First-principles data

Compound & Symmetry & System & Theory & Calculated VBM–CBM gap [eV] \\
\hline
Mn$_{3}$GeSn$_{2}$ & P6/mmm, #191 & spins ferromagnetic & DFT (LDA) & 0.0 \\